Computed values

compound; symmetry; theory; remark; result; lab value
DyMnGe (dysprosium manganese germanide); Pnma; DFT (r2SCAN); 4f moments left out; "maximum atomic magnetic moment μ_max 3.78 Bohr magnetons; saturation magnetization 0.00 T; spin polarization ratio at the Fermi energy (absolute value) 0.00 %; lowest energy among non-FM spin configurations, referenced to FM -80 meV per magnetic atom"; -
MnAlF5; Cmcm; r2SCAN+U; -; "maximum atomic magnetic moment μ_max 4.19 Bohr magnetons; saturation magnetization 0.00 T; lowest energy among non-FM spin configurations, referenced to FM -1 meV per magnetic atom"; MnAlF5 (phase not stated): ordered moment 4.05 μB (for Mn, 1.2 K)